Computed values

Within DFT-PBE, a (100)-oriented surface of orthorhombic Ta2O5 (Pmmn, orthorhombic) (film 9.7 angstroms in thickness) is found to have an ionization energy of 6.13 eV.